Compound & System & Method & Remark & Core-level Al 2p3/2 binding energy (from the vacuum level of the adsorbate-free surface, calibrated to one measured line) [eV] \\
\hline
non-crystalline Al$_{2}$O$_{3}$ carrying 7.2 fluorine atoms per nm² of surface & surface Al atom (bonded to F and 3 O; 1.6 Å below the adsorbate-free surface's top heavy atom) beside intact adsorbed H2O2, adsorbed at a surface density of 0.90 × 10¹⁴ per cm² & r2SCAN ΔSCF on r2SCAN+rVV10 geometries & its lab check passed, but had no case like this; one small patch, and a learned potential made the glass; the surface is metastable, as it has a lower form; its calibration, in a metal, may not carry over; a bond of the surface opens & 81.07 \\